When SrRuO3 (perovskite, Pnma) is measured, the work function is 5.2 eV. r2SCAN meta-GGA gives the (121) SrRuO3 surface in Pnma, orthorhombic a work function of 4.39 eV.
the bands' velocities (r2SCAN, with PBEsol's spin-orbit correction) gives Zr5Sn3O in P63/mcm, hexagonal a r2SCAN plasma energy including any spin-orbit correction of 2.77 eV.
r2SCAN meta-GGA predicts that CoSnF6 in R-3 has a shear modulus of 27 GPa and a Young's modulus E of 59 GPa.
Experiment gives Si (Fd-3m) a thermal conductivity of 149 W/(m K) (diamond, 298 K). r2SCAN meta-GGA gives diamond cubic Si in Fd-3m, cubic (temperature: 300) a κph ∥ c (300 K, BTE, r2SCAN) of 163.08 W/m·K.
r2SCAN meta-GGA predicts that CaAl2Si2-type BaMg2As2 has a crystallographic density Dx of 4.13 g/cc, a formation energy ΔEcp relative to the most competing phases of -123 meV per atom and a cohesive energy of 3.39 eV atom⁻¹.
r2SCAN meta-GGA predicts that Mg5SeS4 in C2/m, monoclinic has a high-frequency dielectric constant ε∞ (r2SCAN) of 5.07.
r2SCAN meta-GGA predicts that the (101) Nb4NiGe surface in P4/mcc, tetragonal (nonmagnetic calculation) has a surface formation energy of 2.39 J/m^2.
r2SCAN meta-GGA predicts that Y6IrSe5 in C2/m, monoclinic has a crystallographic density Dx of 6.27 g/cc, a formation energy ΔEcp relative to the most competing phases of -61 meV per atom, a cohesive energy of 5.60 eV atom⁻¹ and a DOS at the Fermi level of 0.58 per eV per atom.
Slack's formula on r2SCAN's elastic constants predicts that La3NTe3 in Pnma, orthorhombic has a lattice thermal conductivity at 300 K from the Slack model of 1.14 W/m·K.
r2SCAN meta-GGA gives the (10-11) Sc3Tc surface in P63/mmc, hexagonal (remark: perhaps lowered by a distortion) a surface formation energy of 1.20 J/m^2.
r2SCAN meta-GGA gives Sc2Cu3 in I4/mmm, tetragonal a formation energy per atom of -0.24 eV atom⁻¹.
G0W0 with spin-orbit coupling gives MgGa2SnN4 in I-42m, tetragonal a computed E_gap of 2.66 eV.
HSE06 hybrid DFT gives Ag2CdSiSe4 in I-4, tetragonal a computed E_gap of 1.74 eV.
r2SCAN meta-GGA gives Sr5Ag2O8 in I4/mmm, tetragonal a shear modulus of 40 GPa and a Young's modulus E of 106 GPa.
r2SCAN+U predicts that Ruddlesden-Popper K3Mn2F7 has a formation energy per atom of -3.02 eV atom⁻¹.
r2SCAN+rVV10 predicts that the (013) surface of P2S3 in Pnma (remark: perhaps lowered by a distortion) has a surface formation energy of 0.19 J/m^2.